Computed values

* silicon-I, nearest-neighbor Zn$_{\mathrm{Si}}$–V$_{\mathrm{Si}}$ pair, charge -1, spin 1/2, about Cs symmetry, nucleus: Si with 4 Si at 2.36 to 2.38 Å, 4.01 Å from the atom with the most spin: PBEsol on HSE06 geometries spin density integrated over the atom's Voronoi cell 0.011 electrons